Simulation summary

formula, space group, method, C44 [GPa], Voigt-Reuss-Hill Poisson ratio ν_VRH, longitudinal sound speed in the polycrystalline material [km s⁻¹], transverse acoustic velocity v_T in polycrystalline form [km s⁻¹], Debye temperature from elastic constants [K]
YNiSb, P63/mmc, HSE, 48.59, 0.304, 4.654, 2.469, 298.6
LaPd2Sn, R-3m, PET-OMat-S (machine-learned potential), 21.12, 0.338, 3.689, 1.827, 215.4
NaIrSSe, R3m, PET-OMAD-S (machine-learned potential), 12.22, 0.302, 3.832, 2.039, 253.8
CaAuZn3, I4mm, PET-OMat-S (machine-learned potential), 18.81, 0.401, 3.242, 1.320, 163.9
NaBaAs, F-43m, PBEsol+D3(BJ), 8.76, 0.331, 3.417, 1.718, 180.0
Sr2MgS3, P-3m1, PET-OMat-S (machine-learned potential), 36.00, 0.270, 5.268, 2.957, 338.3
PtZnAg2, P4mm, MACE-MPA-0 (machine-learned potential), 49.70, 0.349, 3.493, 1.683, 221.8
ZrRu2Sb, P4/mmm, PET-MAD-S 1.6 (machine-learned potential), 58.57, 0.303, 5.104, 2.711, 351.9